Calculated properties

formula & theory & remark & energy of dissociation at 0 K [eV] \\
\hline
gas-phase dissociation Mo(NtBu)Me⁻ → Mo(NtBu)⁻ + CH3 & ωB97M-V//ωB97X-D3(BJ) & not checked against measurements & 3.00 \\